Simulation summary

Compound  Space group  Functional  Result
CaGd2Cu2Al7  #166  r2SCAN  net magnetization 0.00 μB per atom
C34H22S4  #12  r²SCAN+rVV10  electron effective mass along c 1.3 m_0; conduction-band effective mass along b 8.8 m_0; effective electron mass along a* 36 m_0